- Zr<sub>2</sub>Hf<sub>2</sub>C<sub>3</sub>N (R-3m), neutral interstitial N (N<sub>i</sub>), 32-atom simulation cell, with respect to the elemental phases: DFT-PBE (remark: doubtful: it includes the strain energy of another functional's geometry) E<sub>form</sub> 3.0 eV
- CuW<sub>2</sub>Ti<sub>2</sub> (Cm), neutral W vacancy defect (Vac<sub>W</sub>) (site 2 of 2), 25-atom simulation cell, with respect to the elemental phases: DFT-r2SCAN (remark: doubtful: it includes the strain energy of another functional's geometry) E<sub>form</sub> 1.9 eV
- ordered Si<sub>0.5</sub>Ge<sub>0.25</sub>Sn<sub>0.25</sub> (P3m1), neutral Si-on-Ge antisite (Si<sub>Ge</sub>), 36-atom simulation cell, with respect to the elemental phases: DFT-r2SCAN E<sub>form</sub> 0.1 eV
- Al<sub>2</sub>GaPAs<sub>2</sub> (P3m1), neutral Al-on-As antisite (Al<sub>As</sub>) (next to 1 Al and 3 Ga), 24-atom simulation cell, with respect to the elemental phases: DFT-PBEsol (remark: doubtful) E<sub>form</sub> 2.5 eV
- ordered Hf<sub>0.5</sub>Zr<sub>0.5</sub>N (P-1), neutral N vacancy defect (Vac<sub>N</sub>) (next to 2 Hf and 4 Zr), 32-atom simulation cell, with respect to the elemental phases: SevenNet-l3i5 (machine-learned potential) E<sub>form</sub> 3.1 eV
- In2GaAlO6 (P-6m2), neutral Ga-on-In antisite, 30-atom cell, from the pure elements: DFT (LDA) (remark: doubtful: it includes the strain energy of another functional's geometry) E<sub>form</sub> 0.0 eV
- HgPdCs<sub>2</sub>I<sub>6</sub> (I4/mmm), neutral Hg vacancy defect (Vac<sub>Hg</sub>), 40-atom simulation cell, with respect to the elemental phases: DFT-PBE E<sub>form</sub> 1.4 eV
- antifluorite SnMg<sub>2</sub>, neutral Mg vacancy defect (Vac<sub>Mg</sub>), 24-atom supercell, Sn-rich conditions: SCAN (remark: doubtful) E<sub>form</sub> 1.0 eV